surface step H₂* → 2 H* over Si-terminated NiSi₂(111) carrying 7.8 Cl per nm², cell cross-section 1.15 nm^2 by harmonic transition-state theory on rev-vdW-DF2 (remark: this method missed its lab check on clean surfaces' barriers; a stray imaginary mode, so a lower structure may lie near; DFT didn't follow the whole path) → 200 °C forward rate constant, log10(k/s⁻¹) -1.0, 300 °C forward rate constant, log10(k/s⁻¹) 1.1, 400 °C forward rate constant, log10(k/s⁻¹) 2.5, log10 k_b (s⁻¹ per site, unit coverages) at 300 °C 7.6, log₁₀ of the reaction probability per gas-surface collision at 300 °C, without blocking by the layer -10.4
gaseous CF2C(OH)CHC(CF3)OH, 10 Pa in N₂ carrier gas at 100 Pa by unimolecular rate theory on CCSD(T)//PBE0-D3(BJ) (remark: the same calculation in ωB97M-V missed its lab check on main-group rates; faster routes may be missing) → log10 k_uni (k_uni in s⁻¹, summed over all one-step decomposition channels) at 100 °C -13.6, log10 k_uni (k_uni in s⁻¹, summed over all one-step decomposition channels) at 200 °C -7.9, log10 k_uni (k_uni in s⁻¹, summed over all one-step decomposition channels) at 300 °C -4.1, log10 k_uni (k_uni in s⁻¹, summed over all one-step decomposition channels) at 400 °C -1.5, temperature at which the total single-step unimolecular decomposition rate constant reaches 0.01 s⁻¹ 380 °C
(001) surface of SnF₄, reaction Sn* + F* + CF3COOH(g) → Sn(CF3COO)* + HF(g) at a top Sn atom (originally bonded to 6 F), 1.65 nm^2 surface supercell by r²SCAN+rVV10 (remark: not checked against measurements) → energy of reaction for ligand uptake 0.08 eV
InAlP2 (P-4m2) with Zn on 12.5% of the Al sites (1.4×10²¹ cm⁻³), ordered alloy, periodic array of neutral dopants, at the undoped r2SCAN lattice, no spin-orbit coupling by TASK on r²SCAN geometries (remark: not checked against measurements) → energy of the VBM above the Fermi level for the undoped host at the same hole concentration, assuming rigid bands 0.307 eV, DOS(E_F) of the pristine host under equivalent rigid-band hole doping 9e+21 per eV per cm³